Computed values

When a (001)-oriented surface of IrSi2Y (space group Immm, no. 71) (top layer a half layer of Y, then 2 Si) is calculated with r²SCAN, the outer atoms move out from slab middle (Y) is -0.31 Å.

We ran r²SCAN on the (111) surface of Co2MnGe (space group Fm-3m) (ending in half a plane of Mn over Co) and found that its outer atoms move out from slab middle (Mn) is -0.05 Å.